Q: What does r²SCAN give for tetragonal BaCaCuSr2 [P4/mmm]?
A: The permittivity at 633 nm (ε1) is -6.7 and the permittivity at 633 nm (ε2) is 9.5.

Q: What does r²SCAN give for tetragonal In5PdRh4 [P4/mmm]?
A: The permittivity at 633 nm (ε1) is -1.3 and the permittivity at 633 nm (ε2) is 13.

Q: What does r²SCAN give for HfV6P4 [P-6m2]?
A: The permittivity at 633 nm (ε1) is 4.7 and the permittivity at 633 nm (ε2) is 26.

Q: What does r²SCAN give for monoclinic Ag2Au8Zn [C2/m]?
A: The permittivity at 633 nm (ε1) is -15 and the permittivity at 633 nm (ε2) is 3.0.